Computed values

| Crystal | Space group | System | Functional | Result | experimental value |
|---|---|---|---|---|---|
| Au5HI4 | I4/mmm | - | PET-OMAD-S+D3(BJ) (machine-learned potential) | ΔE$_{f}$ 0.06 eV atom⁻¹ | - |
| ordered SnS$_{1.5}$Se$_{0.5}$ | P3m1, no. 156 | - | HSE06@PBE | calculated lowest direct bandgap 1.731 eV | - |
| MnTe (manganese(II) telluride) | I-4m2, no. 119 | P = 6 GPa | PBEsol | density 5.832 g/cm³; nearest-neighbor distance averaged over all atoms 2.569 Å; shortest bond length from Te to its first coordination sphere 2.569 Å; longest center-to-vertex distance in the Te coordination polyhedron 2.569 Å; change in cell volume -11.24 % | MnTe (hexagonal, P63/mmc) at ambient pressure: density = 6 g/cm³ (298 K) |
| TiPd2Ag | Fm-3m | - | PBEsol | ΔE$_{f}$ -0.36 eV atom⁻¹ | - |